Computed values

compound  space group  case  functional  remark  result
simple cubic Ge  Pm$\bar{3}$m, No. 221  neutral O interstitial (O$_{i}$), 32 atoms per supercell  GGA-PBE  -  density of states within about 0.4 eV of the Fermi energy 0.502 states/eV per atom
bct Sn  I4/mmm, No. 139  -  LDA (VWN)  -  density of states within about 0.4 eV of the Fermi energy 0.532 states/eV per atom
HfZrCN  R3m  -  r²SCAN  -  density of states within about 0.4 eV of the Fermi energy 0.219 states/eV per atom
ZrNbF$_6$  Fm$\bar{3}$m, No. 225  Ta atom occupying a Zr lattice site (TaZr), 1 of 4 replaced  r²SCAN  doubtful  density of states within about 0.4 eV of the Fermi energy 0.812 states/eV per atom
InGaNSb  R3m, No. 160  neutral Ga self-interstitial (Ga$_{i}$), 28 atoms per supercell  GGA-PBEsol  -  density of states within about 0.4 eV of the Fermi energy 0.284 states/eV per atom
NbMnC  Pnc2, No. 30  N atom occupying a C lattice site (NC) (next to 2 Mn and 4 Nb), 1 of 8 replaced  r²SCAN  -  density of states within about 0.4 eV of the Fermi energy 0.476 states/eV per atom; spin polarization near E$_F$ 9.62 %; net spin magnetization integrated over the cell 17.38 μ_B; maximum spin magnetic moment on a single atom 2.567 μ_B
TaNb3N4  P-6m2  neutral Ta-on-Nb antisite (site 2 of 2), 32-atom cell  r²SCAN  -  density of states within about 0.4 eV of the Fermi energy 0.171 states/eV per atom
SrMn$_2$As$_2$  P$\bar{3}$m1, No. 164  Ge atom occupying an As lattice site (GeAs), 1 of 12 replaced  r²SCAN  not the ground state  density of states within about 0.4 eV of the Fermi energy 0.735 states/eV per atom; spin polarization near E$_F$ -33.32 %; net spin magnetization integrated over the cell 39.38 μ_B; maximum spin magnetic moment on a single atom 3.636 μ_B
IrPdGe  P4/nmm, No. 129  -  GGA-PBE  -  density of states within about 0.4 eV of the Fermi energy 0.675 states/eV per atom
TaWMo2Se8  Pmm2  neutral Mo vacancy (site 2 of 2), 24-atom cell  PBE+D3(BJ)  -  density of states within about 0.4 eV of the Fermi energy 0.614 states/eV per atom
Hf$_4$CN$_3$  Pm$\bar{3}$m, No. 221  -  WC  doubtful  density of states within about 0.4 eV of the Fermi energy 0.258 states/eV per atom
Ti$_2$SiGe  C2/m, No. 12  neutral Si-on-Ge antisite defect (SiGe), 36-atom supercell, +2.4% in-plane biaxial strain, (001)-oriented in the ordered crystal's frame  r²SCAN  -  density of states within about 0.4 eV of the Fermi energy 0.547 states/eV per atom
ZrTaNb$_2$N$_4$  P$\bar{6}$m2, No. 187  -  r²SCAN  -  density of states within about 0.4 eV of the Fermi energy 0.250 states/eV per atom
WTaSeTe$_3$  Pm, No. 6  -  WC  -  density of states within about 0.4 eV of the Fermi energy 0.428 states/eV per atom
MgSnAs$_2$  R3m, No. 160  neutral H interstitial (H$_{i}$), 28 atoms per supercell  r²SCAN  doubtful: the average over energy may be far from the value at the Fermi level itself, and can even change the other way  density of states within about 0.4 eV of the Fermi energy 0.119 states/eV per atom
WTiSe4  P-6m2  neutral Se vacancy (next to 3 Ti), 24-atom cell  GGA-PBE  -  density of states within about 0.4 eV of the Fermi energy 0.288 states/eV per atom
Hf$_6$CN$_5$  P2/m, No. 10  -  DFT-LDA  -  density of states within about 0.4 eV of the Fermi energy 0.275 states/eV per atom
SnSi$_7$  P3m1, No. 156  In atom occupying a Si lattice site (InSi) (site 1 of 7), 1 of 28 replaced  vdW-DF-cx  -  density of states within about 0.4 eV of the Fermi energy 0.116 states/eV per atom
PdTe$_2$  P$\bar{3}$m1, No. 164  neutral Pd self-interstitial (Pd$_{i}$), 27 atoms per supercell  GGA-PBEsol  -  density of states within about 0.4 eV of the Fermi energy 0.485 states/eV per atom
Pt$_2$GeSi  Pmma, No. 51  neutral missing Pt atom (VPt) (next to 2 Ge and 4 Si), 32 atoms per supercell  r²SCAN  -  density of states within about 0.4 eV of the Fermi energy 0.210 states/eV per atom
NaCl-type CdTe  -  -  GGA-PBE  -  density of states within about 0.4 eV of the Fermi energy 0.366 states/eV per atom
A15 Mo3Si  Pm-3n  As substituting for Si, 1 in 8  LAK  -  density of states within about 0.4 eV of the Fermi energy 0.464 states/eV per atom
NaPt$_3$B  P6/mmm, No. 191  -  r²SCAN  -  density of states within about 0.4 eV of the Fermi energy 0.271 states/eV per atom
In$_3$NPAs  P3m1, No. 156  Te atom occupying an As lattice site (TeAs), 1 of 9 replaced  RPBE  -  density of states within about 0.4 eV of the Fermi energy 0.091 states/eV per atom